Computed values

At the PET-OMat-S (machine-learned potential) level, CoAl8 (I4/mmm) (remark: doubtful: the cell is unstable against strain in DFT) shows a bulk modulus of 94 GPa.
According to GGA-PBEsol, cubic YMgAl4 (F-43m) has a bulk modulus of 74 GPa.
According to GGA-PBEsol, C15 ScIr2 (Fd-3m) (using the UIr2 cell parameters) has a bulk modulus of 194 GPa.
At the GGA-PBEsol level, Ni3Zn3Ga2 (Pmmm) shows a bulk modulus of 148 GPa.
At the r2SCAN+D3(BJ) level, orthorhombic TaNb2WSe8 (Pmm2) shows a bulk modulus of 49 GPa.
At the GGA-PBEsol level, tetragonal BaCaBi (P4/nmm) shows a bulk modulus of 27 GPa.
According to r²SCAN, orthorhombic Hf3AlN (Cmcm) has a bulk modulus of 163 GPa. In experiments on Hf3AlN (phase not stated), the bulk modulus is 149 GPa (ceramic).
At the GGA-PBEsol level, orthorhombic Sc2Cu2Al2InSn (Cmmm) shows a bulk modulus of 93 GPa.
At the SevenNet-0 (machine-learned potential) level, rhombohedral Ti3CrC4 (R-3m) shows a bulk modulus of 285 GPa.
At the HSE12s level, MgScS2 (R-3m) shows a bulk modulus of 94 GPa.
According to PET-OMat-S (machine-learned potential), CsTaCl6 (F-43m) has a bulk modulus of 4 GPa.
At the SevenNet-l3i5 (machine-learned potential) level, rhombohedral CsSrCaO6Br (R3) shows a bulk modulus of 58 GPa.
According to r²SCAN, cubic MgTiIrAl (F-43m) has a bulk modulus of 162 GPa.
At the GGA-PBEsol level, tetragonal MnPb2 (I4/mcm) (remark: not the ground state) shows a bulk modulus of 45 GPa.
At the EAM (force field) level, tetragonal FeCoAl2 (I4_1/amd) shows a bulk modulus of 117 GPa.
At the PET-OMat-S (machine-learned potential) level, orthorhombic Fe3AlB4 (Pmmm) shows a bulk modulus of 219 GPa.